Computed values

| compound | case | theory | remark | result |
|---|---|---|---|---|
| IrCl(CO)$_3$* + Zn* → Ir(CO)$_3$* + ZnCl* on Ir(111) | - | rev-vdW-DF2 | this method puts whole depositions too far uphill | reaction energy (each species adsorbed separately) -0.36 eV |
| adsorbed H$_2$ + adsorbed O → adsorbed OH + adsorbed H over W(110) | - | RPBE//rev-vdW-DF2 | not checked against measurements | reaction energy (each species adsorbed separately) 0.28 eV |
| CH$_3$OH(ads) → CH$_3$O(ads) + H(ads) on the Mo(321) surface | - | r²SCAN+rVV10//rev-vdW-DF2 | not checked against measurements | reaction energy (each species adsorbed separately) -1.87 eV |
| the reaction iPr-amd* + O* → CH3CH(CH2)NC(CH3)NCH(CH3)CH3* + OH* on Co(0001) | iPr-amd: N,N'-diisopropylacetamidinate | RPBE//rev-vdW-DF2 | not checked against measurements | reaction energy (each species adsorbed separately) 0.60 eV |
| splitting of Ti(NH$_3$)F* into TiF* + NH$_3$* on the mixed nitrogen/titanium-terminated TiN(100) surface | - | RPBE//rev-vdW-DF2 | this method puts whole depositions too far uphill | reaction energy (each species adsorbed separately) 0.22 eV |
| reaction Mo(N(CH3)2)2* + H* → Mo(N(CH3)2)* + HN(CH3)2* on Si-terminated hexagonal MoSi2(10-11) | - | optB88-vdW//rev-vdW-DF2 | this method puts whole depositions too far uphill | reaction energy (each species adsorbed separately) 0.05 eV |
| dissociation step *CCHC(C)O → *CHC + *CCO on the (10$\bar{1}$1) facet of Ru | - | r²SCAN+rVV10//rev-vdW-DF2 | not checked against measurements | reaction energy (each species adsorbed separately) -0.42 eV |
| the reaction CO2* → CO* + O* on Al/Ni-terminated NiAl(110) precovered with 8.5 CO per nm² | 0.94 nm² cell | rev-vdW-DF2 | not checked against measurements; the surface itself rearranges | reaction energy (each species adsorbed separately) -0.31 eV |
| amorphous SiO$_2$ with 4.1 OH/nm² | reaction O-H* + (O)2Si(OEt)2* → (O)3Si(OEt)* + EtOH (later ligand exchange; following O-H* + Si(OEt)4 → O-Si(OEt)3* + EtOH and then O-H* + O-Si(OEt)3* → (O)2Si(OEt)2* + EtOH; the grafted Si is bonded to two O of the surface), lateral cell area of 1.45 nm² | HSE06-D3(BJ)//r²SCAN+rVV10 | not checked against measurements; may be largely strain; one patch of a glass that a learned potential made | reaction energy (to the separated products) 1.70 eV; reaction energy (to the adsorbed products, before desorption) 0.90 eV; desorption energy of the gaseous product 0.80 eV |
| decomposition of adsorbed MoO$_2$(NH$_2$)Br to adsorbed MoO$_2$Br and NH$_2$ over the Mo/N-terminated (001) surface of β-Mo$_2$N | - | optB88-vdW//rev-vdW-DF2 | this method puts whole depositions too far uphill | reaction energy (each species adsorbed separately) 0.77 eV |
| dissociation of adsorbed CH$_3$CCHCCH$_2$ into adsorbed CH$_3$CCHCCH and H on the Al/Ir-terminated IrAl(110) surface | - | RPBE//rev-vdW-DF2 | not checked against measurements | reaction energy (each species adsorbed separately) -0.24 eV |
| amorphous Al2O3 with 7.2 OH per nm² | reaction [C4H4N]* + MoCl5 → Cl* + [C4H4N]MoCl4 at a full inhibitor layer of pyrrole (bound by pyrrole + OH* → C4H4N* + H2O; 2.7 per nm²), 1.11 nm² cell | HSE06-D3(BJ)//r²SCAN+rVV10 | not checked against measurements; one patch of a glass that a learned potential made; the slab has a lower form | reaction energy (from the separated reactants to the separated products) 0.16 eV |